Formula  Space group  Method  Unscreened plasma frequency [eV]  √⟨v_F²⟩ [×10⁵ m/s]  Electrical resistivity times electron MFP [×10⁻¹⁶ Ω m²]  Smallest intraband plasma frequency [eV]  Maximum plasma frequency [eV]  Resistivity scaling figure of merit ρλ for the best axis [×10⁻¹⁶ Ω m²]
Co2Hf3Sc2  C2/m  r²SCAN  1.62  1.76  36.6  0.96  2.30  19.9